{"compound": "bare CoSi2(111), ending in a Si-Co-Si trilayer", "system": "surface Si atom (bonded to 3 Co and 3 Si, and to Cl of the adsorbate; level with the adsorbate-free surface's top heavy atom; one of 2 alike) beside reacted BCl3 (split into BCl2 (on Co and Si) and Cl (on Co and Si)), coverage 0.91 per nm²", "method": "r2SCAN+rVV10", "remark": "other products may be lower", "minimum Si–Co bond length [Å]": 2.24, "Si-Co bond length (max) [Å]": 2.30, "minimum Si–Si bond length [Å]": 2.57, "maximum bond distance r_max(Si–Si) [Å]": 2.60, "surface–adsorbate Si–Cl bond length [Å]": 2.43}